DFT results

the second transition state in the aqueous cleavage of the Si-O bond of Si(OSiH3)3-OSiH3 (a cluster model of SiO2) by HF2⁻ with NH4⁺ (3 further explicit waters, etchant at 1 mol/L, its parts already together, associative path; at this point: Si-O breaks and 2 H transfers) was studied in B3LYP-D4/C-PCM, where its length of the Si–O bond to the leaving group equals 1.903 Å and its magnitude of the imaginary vibrational frequency equals 582 cm⁻¹.
the second intermediate in the aqueous cleavage of the Si-O bond of Si(OH)3-OB(OH)3⁻ (a cluster model of borosilicate glass) by two HF (3 further explicit waters, etchant at 1 mol/L, its parts already together, associative path; at this point: adduct) was studied in B3LYP-D4/C-PCM, where its length of the Si–O bond to the leaving group equals 1.906 Å, its Si–F bond distance (new bond) equals 1.699 Å and its angle subtended at the central atom by the added group and the leaving group equals 176 °.
the intermediate in the aqueous cleavage of the Si-O bond of SiF-O at a corner of the cube Si8O12, whose other corners bear H (a cluster model of SiO2) by water (3 further explicit waters, in pure water, associative path; at this point: adduct) was studied in B3LYP-D4/C-PCM, where its length of the Si–O bond to the leaving group equals 1.692 Å.
Within B3LYP-D4/C-PCM, the third transition state in the aqueous cleavage of the Si-O bond of Si(OH)3-OB(OH)2 (a cluster model of borosilicate glass) by HF with H3PO4 (3 further explicit waters, etchant at 1 mol/L, its parts already together, associative path; at this point: H transfer) is found to have a length of the Si–O bond to the leaving group of 1.865 Å and a magnitude of the imaginary vibrational frequency of 662 cm⁻¹.
Within B3LYP-D4/C-PCM, the first transition state in the aqueous cleavage of the Si-O bond of Si(OH)-O at a bridgehead of the cage Si(OSiH2O)3SiH (a cluster model of SiO2) by water (helped by H3PO4) (3 further explicit waters, etchant at 1 mol/L, associative path; at this point: Si-O forms and H transfer) is found to have a length of the Si–O bond to the leaving group of 1.660 Å, a magnitude of the imaginary vibrational frequency of 597 cm⁻¹, a d(Si–O) of the forming bond of 1.885 Å and a bond angle between the attacking and departing groups of 84 °.
Within B3LYP-D4/C-PCM, the first transition state in the aqueous cleavage of the Si-O bond of Si(CH3)2(OH)-OSi(OH)3 (a cluster model of a low-k organosilicate) by HF2⁻ with NH4⁺ (3 further explicit waters, etchant at 1 mol/L, its parts already together, associative path; at this point: Si-F forms) is found to have a length of the Si–O bond to the leaving group of 1.649 Å, a magnitude of the imaginary vibrational frequency of 127 cm⁻¹, a d(Si–F) of the forming bond of 2.248 Å and a bond angle between the attacking and departing groups of 82 °.
the second intermediate in the aqueous cleavage of the Si-O bond of Si(OH)F2-OH by HF2⁻ (3 further explicit waters, etchant at 1 mol/L, associative path; at this point: adduct) was studied in B3LYP-D4/C-PCM, where its length of the Si–O bond to the leaving group equals 1.628 Å.
the second intermediate in the aqueous cleavage of the Si-O bond of SiF3-OZr(OH)3 (a cluster model of a silicate of Zr) by HF2⁻ (3 further explicit waters, etchant at 1 mol/L, associative path; at this point: adduct) was studied in B3LYP-D4/C-PCM, where its length of the Si–O bond to the leaving group equals 1.676 Å.
the second transition state in the aqueous cleavage of the Si-O bond of Si(OH)3-OH by F⁻ (1 further explicit water, etchant at 1 mol/L, associative path; at this point: Si-O breaks and H transfer) was studied in B3LYP-D4/C-PCM, where its length of the Si–O bond to the leaving group equals 2.508 Å and its magnitude of the imaginary vibrational frequency equals 161 cm⁻¹.
the transition state in the aqueous cleavage of the Si-O bond of Si(CH3)2(OH)-OSiH3 (a cluster model of a low-k organosilicate) by HF with H3O⁺ (3 further explicit waters, etchant at 1 mol/L, its parts already together, direct path with no adduct; at this point: Si-F forms, Si-O breaks and 2 H transfers) was studied in B3LYP-D4/C-PCM, where its length of the Si–O bond to the leaving group equals 1.805 Å, its magnitude of the imaginary vibrational frequency equals 199 cm⁻¹, its d(Si–F) of the forming bond equals 2.403 Å and its bond angle between the attacking and departing groups equals 169 °.
the INT3 species formed when aqueous OH⁻ cleaves the Si-O bond of the SiO2 cluster model SiF3-OSiH3 (4 further explicit waters, etchant at 1 mol/L, associative path; at this point: adduct) was studied in B3LYP-D4/C-PCM, where its length of the Si–O bond to the leaving group equals 1.817 Å.
Within B3LYP-D4/C-PCM, the first transition state in the aqueous cleavage of the Si-O bond of SiF3-OHf(OH)3 (a cluster model of a silicate of Hf) by HF with H3O⁺ (3 further explicit waters, etchant at 1 mol/L, its parts already together, associative path; at this point: Si-F forms) is found to have a length of the Si–O bond to the leaving group of 1.584 Å, a magnitude of the imaginary vibrational frequency of 96 cm⁻¹, a d(Si–F) of the forming bond of 2.406 Å and a bond angle between the attacking and departing groups of 83 °.